DFT results

Formula  Case  Theory  Remark  Result
R-type MoSe2 homobilayer with AbA AbA stacking  under a vertical pressure of 8 GPa, sites lettered from the bottom, anions in capitals  r²SCAN+rVV10  not checked against measurements  relative enthalpy ΔH with respect to AbA BcB stacking 342.69 meV per unit cell; interlayer separation measured between the facing planes of atoms 3.281 angstrom
parallel-stacked bilayer WS2 at the midpoint of the sliding path from AbA BcB to AbA CaC  under a vertical pressure of 1 GPa, sites lettered from the bottom, anions in capitals  LDA  not checked against measurements  relative enthalpy ΔH with respect to AbA BcB stacking 24.81 meV per unit cell; interlayer separation measured between the facing planes of atoms 2.957 angstrom
parallel-stacked bilayer WSe2 at the midpoint of the sliding path from AbA BcB to AbA CaC  under a vertical pressure of 2 GPa, sites lettered from the bottom, anions in capitals  optB86b-vdW  not checked against measurements; sensitive to the choice of valence shells  relative enthalpy ΔH with respect to AbA BcB stacking 28.79 meV per unit cell; interlayer separation measured between the facing planes of atoms 3.092 angstrom
a parallel bilayer of H-MoTe2 in AbA AbA stacking  under a vertical pressure of 2 GPa, sites lettered from the bottom, anions in capitals  rev-vdW-DF2  not checked against measurements; sensitive to the choice of valence shells  relative enthalpy ΔH with respect to AbA BcB stacking 186.54 meV per unit cell; interlayer separation measured between the facing planes of atoms 3.885 angstrom
R-type MoS2 homobilayer with AbA AbA stacking  under a vertical pressure of 0.5 GPa, sites lettered from the bottom, anions in capitals  HSE06-D3(BJ) on r²SCAN+rVV10 geometries  not checked against measurements; sensitive to the layer spacing, which this method didn't relax  relative enthalpy ΔH with respect to AbA BcB stacking 131.84 meV per unit cell